[rev-vdW-DF2] adsorbed SiHF on silicon-terminated MoSi₂(101̄1) (hexagonal polymorph): shortest bond from adsorbate Si to surface Si = 2.44 Å, shortest bond from adsorbate Si to surface Mo = 2.48 Å, F-Si bond length within the adsorbate = 1.62 Å, Si-H bond length within the adsorbate = 1.50 Å
[rev-vdW-DF2] Si-terminated C49-TiSi₂(021) slab (cell edges a < c < b) with adsorbed SiHBr (remark: some starts fell apart, so it may be short-lived): shortest bond from adsorbate Si to surface Si = 2.39 Å, Si-H bond length within the adsorbate = 1.50 Å, Si-Br bond length within the adsorbate = 2.28 Å